1. Bi1 O6 Sr2 Ta1 (space group Fm3̄m): WC electron band mass 0.56 mₑ
2. ZrPd2O6 (space group P-31m): MS2 (remark: doubtful) electron band mass 0.87 mₑ
3. HfZr3SnO10 (space group R3m): SCAN electron band mass 5.52 mₑ
4. HgInBr4 (space group P-1): rev-vdW-DF2 electron band mass 0.79 mₑ
5. CdMnS2 (space group Cm): DFT (PBEsol) electron band mass 0.26 mₑ
6. Ge1 Li1 N1 O1 (space group R3̄): vdW-DF3-opt2 electron band mass 0.82 mₑ
7. Ga1 In1 S3 (space group P6₃/mmc): DFT (r2SCAN) electron band mass 0.07 mₑ
8. C₁₂H₂₄N₂Se₂ (space group P1̄): rVV10 electron band mass 3.20 mₑ
9. C₁₀H₂₄Cu₂N₄O₈ (space group P1̄), at 2 GPa: MVS (remark: not the ground state; doubtful) electron band mass 2.93 mₑ
10. C40H42 (space group P-1): HSE06+D3(BJ) electron band mass 3.17 mₑ
11. BeCd5Te6 (space group P3m1), +2.4% biaxial strain in the (11-20) plane: TASK electron band mass 0.15 mₑ
12. Cd2BeS2Se (space group Imm2): GLLB-SC electron band mass 0.20 mₑ
13. Li2 Nb1 Te4 V1 (space group P6̄m2): PBEsol+SOC (remark: doubtful: the gap is so narrow that the bands may be inverted) electron band mass 0.96 mₑ
14. orthorhombic cadmium diphosphide: GLLB-SC electron band mass 0.54 mₑ
15. Mn1 O6 Sc2 Zr1 (space group R3): DFT (r2SCAN) electron band mass 1.95 mₑ
16. Br4 Cs2 F2 Pb1 (space group I4/mmm): PBEsol+D3 electron band mass 0.37 mₑ
17. N2 Na1 V1 (space group Fd3̄m): DFT (r2SCAN) electron band mass 0.25 mₑ
18. Cs3Rb2CuSbAs (space group R3m): revTPSS electron band mass 0.21 mₑ
19. ZnTlN3O6 (space group R3): hybrid DFT (HSE06) (remark: doubtful) electron band mass 3.10 mₑ
20. Cl6 Ti1 Zn1 (space group R3̄): DFT (r2SCAN) electron band mass 1.63 mₑ
21. C8H6O2 (space group P21/c): r²SCAN+D4 electron band mass 2.90 mₑ
22. Ga2BPAs2 (space group Imm2), +2% biaxial strain in the (001) plane: hybrid DFT (HSE06) electron band mass 0.30 mₑ
23. Sb3 Sc1 Se4 Te2 (space group Cm), -3% uniaxial strain along [010]: DFT (LDA) electron band mass 0.29 mₑ
24. Al6Te2Se3S (space group P3m1), +2% biaxial strain in the (0001) plane, other dimensions held: r²SCAN+D3(BJ) electron band mass 0.44 mₑ
25. Ba1 Ca1 H1 N1 (space group P6₃mc), +1.2% uniaxial strain along [0001]: DFT (PBEsol) (remark: doubtful) electron band mass 3.22 mₑ
26. Al1 Ga1 S2 Te1 (space group Pmm2), +4.5% shear strain between [100] and [001]: DFT (r2SCAN) (remark: doubtful) electron band mass 0.54 mₑ
27. KNbO3 (space group P4mm), +3.6% shear strain between [110] and [001]: DFT (r2SCAN) (remark: doubtful: the cells may differ in a second way, such as a distortion that only some of them made, so their differences needn't come from the stated change) electron band mass 0.55 mₑ
28. half-Heusler TiPtGe (space group F-43m), +1.2% biaxial strain in the (110) plane: hybrid DFT (HSE06) (remark: doubtful) electron band mass 1.73 mₑ
29. As2 Br2 Mo1 W1 (space group P3m1): DFT (LDA) electron band mass 0.40 mₑ
30. higher manganese silicide Mn₄Si₇, -0.8% uniaxial strain along [001]: DFT (r2SCAN) (remark: doubtful) electron band mass 1.66 mₑ
31. magnesium molybdate (space group I4₁/a): DFT (r2SCAN) electron band mass 1.36 mₑ
32. B2 In1 N3 (space group P6₃/m): rVV10 electron band mass 0.32 mₑ